Simulation summary

Within rVV10, PuNiGa (space group P31m, No. 157) (remark: not the ground state) is found to have a density of states within about 0.4 eV of the Fermi level of 1.995 states/eV per atom, a spin polarisation near the Fermi level of 71.50 % and a largest spin moment on one atom of 4.907 μB.
Within HSE06 hybrid DFT, a gold-for-molybdenum substitution (AuMo) in MoP2 (molybdenum diphosphide) (space group Cmc21, No. 36) (1 out of 12) is found to have a density of states within about 0.4 eV of the Fermi level of 0.120 states/eV per atom.
Within SevenNet-l3i5 (machine-learned potential), Ir7NiGe4 (space group C2/m, No. 12) is found to have a formation energy of -0.1 eV per atom.
Ti4Ag4Cu4AlGa3 (space group P-43m) was studied in DFT-LDA (remark: doubtful: it includes the strain energy of another functional's geometry), where its formation energy equals -0.1 eV per atom.